At the PBEsol level, a GaAl2As3(10-10) slab (space group P63mc) (thickness t = 10.4 Å) shows a theoretical smallest direct gap of 1.164 eV.
At the PBEsol level, the point defect Ga(Hg) (site 1 of 3) in BeHg5Te6 (space group Cm) (1 of 15 replaced) shows a theoretical gap between filled and empty levels of 0.000 eV.